First-principles data

r²SCAN ΔSCF predicts that an O atom (neighbours Ga at 1.95 Å (which has 5 O), Zn at 2.00 Å (5 O), In at 2.15 Å (5 O), In at 2.37 Å (6 O)) in amorphous InGaZnO4 quenched at 3 K/ps (sample 1, generated by quenching, no defect introduced) (remark: not checked against measurements; a learned potential made the glass) has an O 1s core-level shift (CLS) from the mean O binding energy in the pristine film of -0.28 eV.

HSE06 ΔSCF on r²SCAN+rVV10 geometries gives an O atom (in CH2O2; bonded to C, and to Si of the surface) of reacted HCOOH (inserted into a surface Si-Si bond) on Si(100)-(2×1) with one OH and one H coadsorbed on each dimer in a non-alternating arrangement along the row (coverage = 0.85/nm2) (remark: not checked against measurements; other products may be lower) an O 1s core-electron binding energy shift (ΔCEBE) relative to O bound to C in an isolated HCOOH molecule of -2.65 eV.